Computed values

According to LDA on PBEsol geometries, randomly distributed H interstitials in TiSi2 (Fddd) (6.2 per 100 lattice sites) has a N(EF) of 0.28 states/(eV atom).